Simulation summary

RPBE//rev-vdW-DF2 predicts that the reaction Rh(acac)(cod)* → Rh(CH3C(O)CHC(CH2)O)(cod)* + H* on Rh(111) precovered with 23.5 B per nm² (1.57 nm² cell, acac: acetylacetonate, cod: 1,5-cyclooctadiene) (remark: the layer has a lower arrangement that the search missed; the surface itself rearranges; the search may have missed a lower arrangement of the layer) has an ETS relative to the gas-phase reactant of 1.17 eV.